Calculated properties

Within rev-vdW-DF2, BTe (space group No. 42) (+2.25% shear strain between [010] and [100]) is found to have a strain energy of 0.548 meV per atom and a shearing stress of 0.374 GPa.